{"compound": "rhombohedral Y6WO12", "space_group": "R-3", "system": "H_i, in the growth that favours it most", "method": "r2SCAN with HSE06 band edges", "midgap formation energy [eV]": 0.43}
{"compound": "monoclinic Ca7NbSi4O17F", "space_group": "Pc", "system": "Al_Si, site 2a at 0.03 0.43 0.45, in the growth that favours it most", "method": "r2SCAN with HSE06 band edges", "midgap formation energy [eV]": 0.17}
{"compound": "As1 Cu1 Mg1", "space_group": "P4/nmm", "system": "Dy replacing Cu, at the chemical potential limit most favorable to the defect", "method": "r2SCAN with HSE06 band edges", "remark": "further charges may be stable", "midgap formation energy [eV]": 4.14}
{"compound": "tetragonal AgCuHgSiSe4", "space_group": "I-4", "system": "V_Cu, in the growth that favours it most", "method": "r2SCAN with HSE06 band edges", "midgap formation energy [eV]": 0.32}
{"compound": "rhombohedral CdZnTe2", "space_group": "R3m", "system": "Cd_Zn, in the growth that favours it most", "method": "r2SCAN+rVV10 with HSE06 band edges", "midgap formation energy [eV]": -0.09}
{"compound": "monoclinic distrontium silicate", "system": "P_Si, in the growth that favours it most", "method": "r2SCAN with HSE06 band edges", "remark": "further charges may be stable", "midgap formation energy [eV]": -0.74}
{"compound": "cubic Cd3BeS4", "space_group": "P-43m", "system": "N_S, in the growth that favours it most", "method": "r2SCAN with HSE06 band edges", "remark": "further charges may be stable", "midgap formation energy [eV]": 2.88}
{"compound": "rhombohedral ZnAlAsS", "space_group": "R3m", "system": "V_Al, in the growth that favours it most", "method": "r2SCAN with HSE06 band edges", "midgap formation energy [eV]": 2.96}
{"compound": "orthorhombic K3ErSi3O8(OH)2", "space_group": "Pnma", "system": "Ba_K, site 4c at 0.13 0.25 0.08, in the growth that favours it most", "method": "r2SCAN with HSE06 band edges", "midgap formation energy [eV]": 0.38}
{"compound": "perovskite calcium zirconium sulfide", "space_group": "Pnma", "system": "Ni_Zr, in the growth that favours it most", "method": "r2SCAN with HSE06 band edges", "remark": "further charges may be stable", "midgap formation energy [eV]": 1.50}
{"compound": "CaWO4", "space_group": "I41/a", "system": "F on O's site, in the growth that favours it most", "method": "r2SCAN with HSE06 band edges", "midgap formation energy [eV]": 0.40}
{"compound": "orthorhombic Be2PN3", "space_group": "Cmc21", "system": "Al_Be, in the growth that favours it most", "method": "r2SCAN with HSE06 band edges", "midgap formation energy [eV]": 0.91}
{"compound": "perovskite SrHfS3", "space_group": "Pnma", "system": "Sr on Hf's site, in the growth that favours it most", "method": "r2SCAN with HSE06 band edges", "remark": "further charges may be stable", "midgap formation energy [eV]": 1.66}
{"compound": "orthorhombic aluminium tetraoxycarbide", "space_group": "Cmc21", "system": "O_i, in the growth that favours it most", "method": "r2SCAN with HSE06 band edges", "remark": "further charges may be stable", "midgap formation energy [eV]": 4.59}
{"compound": "rhombohedral Sr3MgPtO6", "space_group": "R-3c", "system": "V_Mg, in the growth that favours it most", "method": "r2SCAN with HSE06 band edges", "midgap formation energy [eV]": -0.08}
{"compound": "petedunnite (CaZnSi2O6)", "space_group": "C2/c", "system": "Si on Zn's site, in the growth that favours it most", "method": "r2SCAN with HSE06 band edges", "remark": "further charges may be stable", "midgap formation energy [eV]": 1.37}
{"compound": "PbTeO3", "space_group": "P41", "system": "Sb on Te's site, in the growth that favours it most", "method": "r2SCAN with HSE06 band edges", "midgap formation energy [eV]": 1.05}
{"compound": "monoclinic BiSb3Se6", "space_group": "P21/m", "system": "Se_i, in the growth that favours it most", "method": "r2SCAN+rVV10 with HSE06 band edges", "remark": "further charges may be stable", "midgap formation energy [eV]": 0.80}
{"compound": "β-iron disilicide", "system": "Al_Si, site 16g at 0.13 0.04 0.73, in the growth that favours it most", "method": "r2SCAN with HSE06 band edges", "midgap formation energy [eV]": 0.13}
{"compound": "DyNiBi", "space_group": "F-43m", "system": "Ni vacancy, in the growth that favours it most", "method": "r2SCAN with HSE06 band edges", "midgap formation energy [eV]": 0.29}
{"compound": "tetragonal Ga2TeSe2", "space_group": "I41md", "system": "Te_Ga, in the growth that favours it most", "method": "r2SCAN+rVV10 with HSE06 band edges", "remark": "further charges may be stable; From another starting structure this defect rearranged the whole cell, so a lower form exists, its energies are upper limits, and its levels may be wrong", "midgap formation energy [eV]": 1.59}
{"compound": "ZrRhSb", "space_group": "F-43m", "system": "As on Sb's site, in the growth that favours it most", "method": "r2SCAN with HSE06 band edges", "midgap formation energy [eV]": 0.22}
{"compound": "orthorhombic Ba2BiInSe5", "space_group": "Cmc21", "system": "In_Bi, in the growth that favours it most", "method": "r2SCAN+rVV10 with HSE06 band edges", "remark": "further charges may be stable", "midgap formation energy [eV]": 0.27}
{"compound": "hexagonal boron nitride", "system": "Si_N, in the growth that favours it most", "method": "r2SCAN+rVV10 with HSE06 band edges", "midgap formation energy [eV]": 6.43}
{"compound": "Cu2InBSe4", "space_group": "I-4", "system": "interstitial H, in the growth that favours it most", "method": "r2SCAN with HSE06 band edges", "midgap formation energy [eV]": 1.49}
{"compound": "zircon-type yttrium vanadate", "system": "Y_i, in the growth that favours it most", "method": "r2SCAN with HSE06 band edges", "remark": "further charges may be stable", "midgap formation energy [eV]": 0.91}
{"compound": "sphalerite zinc monoselenide", "system": "Se_i, in the growth that favours it most", "method": "r2SCAN with HSE06 band edges", "midgap formation energy [eV]": 2.48}
{"compound": "GaAl3N4", "space_group": "Pm", "system": "Ho on Ga's site, in the growth that favours it most", "method": "r2SCAN with HSE06 band edges", "midgap formation energy [eV]": 1.94}
{"compound": "monoclinic SrBiO3", "system": "H_i, in equilibrium with the phases into which the crystal would decompose", "method": "r2SCAN with HSE06 band edges", "remark": "further charges may be stable", "midgap formation energy [eV]": 0.81}
{"compound": "Li2In2SiSe6", "space_group": "Cc", "system": "Sn on In's site, site 4a at 0.02 0.4 0.31, in the growth that favours it most", "method": "r2SCAN+rVV10 with HSE06 band edges", "midgap formation energy [eV]": 0.20}
{"compound": "orthorhombic BaYCuSe3", "space_group": "Cmcm", "system": "La_Ba, in the growth that favours it most", "method": "r2SCAN+rVV10 with HSE06 band edges", "remark": "further charges may be stable", "midgap formation energy [eV]": 0.18}
{"compound": "tetragonal MgZnSe2", "space_group": "I-42d", "system": "V_Se, in the growth that favours it most", "method": "r2SCAN+rVV10 with HSE06 band edges", "midgap formation energy [eV]": 2.43}